First-principles data

Q: What does r2SCAN+U give for CuMnVO4 (Cmcm)?
A: The IR intensity of the strongest mode is 1398 km/mol per formula unit, the volume-normalized sum of all IR mode intensities is 60.56 km/mol per Å³, the relative contribution of the strongest band to the total infrared intensity is 28 % and the highest Γ-point phonon frequency without LO–TO splitting is 832 cm^-1.